alpha-cristobalite SiO2 (101) surface carrying 4.9 × 10¹⁴ single silanols/cm², band of the O-H stretch of OH bonded to Si (2 modes per cell) at the reacting site after the step O-HfBr3* + H2O → O-HfBr2(OH)* + HBr (earlier: HfBr4 binds at O-H and loses Br as HBr), 1.6 nm² cell by r2SCAN+rVV10 (remark: not checked against measurements; the product may have lower forms) => infrared intensity (per cell, field normal to the surface) 17 km/mol